DFT results

Calculations on a (010) slab of orthorhombic Al1 In2 P3 (Imm2) (t$_{film}$ = 12.2 Å) with PBE+D3(BJ) yield a conduction band minimum below the vacuum level of 3.87 eV.
Calculations on a (11$\bar{2}$0) slab of rhombohedral K1 O2 Sc1 (R$\bar{3}$m) (t$_{film}$ = 8.0 Å) with HSE06 hybrid DFT yield a computed minimum direct band gap of 3.520 eV.
With HSE06@PBE, we obtain for a (11$\bar{2}$0) slab of hexagonal cadmium(II) sulfide (t$_{film}$ = 4.2 Å) a conduction band minimum below the vacuum level of 3.62 eV. Experiment gives CdS (P63mc) an electron affinity of 4.5 eV (n-type).
Calculations on the V$_\text{Si}^{0}$ defect in tetragonal C5 Pb1 Si4 (I$\bar{4}$) (supercell size: 30 atoms, reference: pure elements) with PET-OMat-S+D3(BJ) (machine-learned potential) yield an E$_{form}$ of 7.82 eV.
With DFT (PBE), we obtain for a (010) slab of orthorhombic Cl1 Cs3 O1 (Pnma) (t$_{film}$ = 6.7 Å) a ⟨d$_{NN}$⟩ of 2.842 Å, a geometric slab thickness excluding atomic radii of 7.329 Å and a smallest interatomic separation of 2.574 Å.
With DFT (PBEsol), we obtain for the (010) surface of CdTaVO6 (Cm) (7.4 Å film) a conduction band minimum below the vacuum level of 4.42 eV.
With DFT (PBEsol), we obtain for the V$_\text{H}^{0}$ defect in alpha-caesium bifluoride (supercell size: 32 atoms, reference: pure elements) (remark: doubtful: it includes the strain energy of another functional's geometry) an E$_{form}$ of 3.98 eV.
With r2SCAN meta-GGA, we obtain for cubic ordered Al$_{0.75}$Ga$_{0.25}$Sb (P$\bar{4}$3m) a polycrystalline shear modulus in the Voigt-Reuss-Hill approximation of 33.17 GPa, a VRH-averaged elastic modulus E of 83.00 GPa, an excess enthalpy over a mechanical mixture of F$\bar{4}$3m GaSb and F$\bar{4}$3m AlSb of 2.843 meV per atom, a Poisson's ratio (Hill) of 0.251, a H$_V$ (empirical estimate) of 5.008 GPa and a v$_L$ (polycrystal) of 4.697 km/s.